First-principles data

| crystal | space group | case | theory | atomic volume [Å³ per atom] |
|---|---|---|---|---|
| CuAl₃ | Pm3̄m | - | MACE-MPA-0 (machine-learned potential) | 15.0 |
| InH2F | P4/mmm | - | PBE | 15.7 |
| Pd₂AuAg | C2/m | pressure: 15 GPa | PBE | 15.2 |
| Cd3Hg2Te5 | R3m | at 1.5 GPa | PBE | 35.1 |